DFT results

At the PBE0 level, monoclinic Hg5CdSe2Te4 [C2] (remark: doubtful: it includes the strain energy of another functional's geometry) shows a mixing energy relative to Hg3SeTe2 and Cd3SeTe2 in the I-4m2 structure of 2.136 meV/atom.